Simulation summary

[DFT (PBEsol)] ZrNi2Si2 in No. 129: lowest zone-center optical phonon frequency (negative if imaginary) = 116.5 1/cm
[DFT (r2SCAN)] Ca2Ru4B2SnSi3 in I4mm: near-Fermi-level density of states (DOS, window half-width ≈ 0.4 eV) = 0.302 states/eV per atom, E_mix (ref. CaRu2BSi2 and CaRu2BSn2, both P4/mmm) = 11.37 meV atom⁻¹
[TM] ScHfTi2Sb2 in No. 107, (100) face, 3.9 Å thin film: E_vac − EF = 3.71 eV
[DFT (PBEsol)] CsReF6 in No. 148: maximum spin magnetic moment on a single atom = 1.080 Bohr magnetons
[DFT (PBEsol)] FeCoRu2Ga4 in No. 107: E_f = -0.27 eV per atom
[DFT (PBEsol)] Ru5Ni2Al7 in No. 123: bulk modulus K = 203 GPa
[DFT (PBEsol)] Cs2CuAuCl6 in No. 139, F_Cl (next to 1 Au), site fraction 1/18: substitutional energy = -0.98 eV
[DFT (r2SCAN)] Cd5SSe4 in No. 8: a = 7.450 Å, length of lattice vector b = 4.307 Å, cell length c = 17.75 Å, ρ = 5.360 g/cm^3, mean nearest-neighbor separation = 2.622 Å, average bond length from Se to its 4 closest atoms = 2.650 Å
[DFT (r2SCAN)] HfTiN2O in I4mm, Ga substituting for Ti, 1 in 5: a = 3.881 Å, cell length c = 10.42 Å, mean dopant–nearest-neighbour distance = 1.806 Å, ΔV/V (per-atom volumes) = 0.242 %
[DFT (PBEsol)] SrPtH4 in Immm, neutral H vacancy, 36-atom cell, from the pure elements: defect formation energy = 1.45 eV
[DFT (PBEsol)] Al5P3As2 in No. 5, V_As (q = 0), 30-atom supercell, referenced to the pure elements: defect formation energy = 4.00 eV
[DFT (r2SCAN)] Cu3SbS4 in No. 31, Si_Cu (site 1 of 2), site fraction 1/12: near-Fermi-level density of states (DOS, window half-width ≈ 0.4 eV) = 0.430 states/eV per atom
[hybrid DFT (HSE06)] UCuP2 in No. 139, As_P (4-fold site), As doping level: 25%: near-Fermi-level density of states (DOS, window half-width ≈ 0.4 eV) = 0.298 states/eV per atom, spin polarization ratio near the Fermi energy = 43.84 %, M_tot per cell = 4.322 Bohr magnetons, maximum spin magnetic moment on a single atom = 1.953 Bohr magnetons
[DFT (r2SCAN)] stishovite (SiO2) in P42/mnm, (100) surface, 8.4 Å film: mean nearest-neighbor separation = 1.728 Å, slab thickness between the outermost nuclei = 8.058 Å, closest atom–atom distance = 1.683 Å
[DFT (r2SCAN)] ZrTi4Pt in No. 65: average bond length from Zr to its 14 closest atoms = 3.064 Å
[r2SCANh] Ba2SnGeO6 in No. 4: calculated band gap = 4.13 eV
[r2SCAN+D3(BJ)] tantalum diselenide in No. 187, C_Se (site 1 of 4), site fraction 1/32 (remark: doubtful: the cells may differ in a second way, such as a distortion that only some of them made, so their differences needn't come from the stated change): substitutional energy = 2.32 eV
[DFT (r2SCAN)] Li2CrF6 in No. 136: a = 4.560 Å, cell length c = 8.817 Å
[DFT (r2SCAN)] K2CuPbN6O12 in No. 69 (remark: doubtful: this method may have relaxed the cell to another structure than the given one): near-Fermi-level density of states (DOS, window half-width ≈ 0.4 eV) = 0.057 states/eV per atom, spin polarization ratio near the Fermi energy = -73.70 %, maximum spin magnetic moment on a single atom = 0.542 Bohr magnetons
[DFT (r2SCAN)] cesium strontium fluoride in No. 127, Cs_i (q = 0), 30-atom simulation cell: largest atomic shift in the host crystal = 1.457 Å
[WC] La2PdGa10 in I4/mmm, (101) surface, 12.9 Å film: E_vac − EF = 3.97 eV
[r2SCAN+rVV10] PtSnMoS6 in No. 149, nanosheet, number of layers: 3: mean nearest-neighbor separation = 2.399 Å, geometric thickness (center to center of the outermost atoms) = 13.76 Å, average layer spacing d_avg = 5.548 Å
[DFT (PBEsol)] Ag2GeS2Te in No. 44, (100) face, 4.1 Å thin film: calculated lowest direct bandgap = 1.146 eV
[DFT (LDA)] SnGeBi4Te8 in No. 10, nanosheet, 1 layer thick: ionization potential = 5.11 eV